DFT results

When Tl_{Hg} in HgAl2S4 (space group I41/amd, #141) (1-in-4 replacement) is calculated with MACE-MPA-0 (machine-learned potential), the substitution energy is 0.35 eV.